compound; space group; case; method; remark; result; experimental value
RhPSe; P213; -; r2SCAN; -; "unit-cell parameter a 5.825 angstrom; theoretical density 7.154 g/cm^3; mean nearest-neighbour (NN) spacing 2.326 angstrom; minimum atomic pair distance r_min 2.306 angstrom"; a = 5.795 Å (pyrite type, 298 K, ordered), density = 7.26 g/cm³ (pyrite type, 298 K, ordered, X-ray density)
RuIr2NiAl4; P4mm; (110) surface, 6.3 Å film; BLYP; doubtful: it includes the strain energy of another functional's geometry; surface energy γ 1.45 J m⁻²; -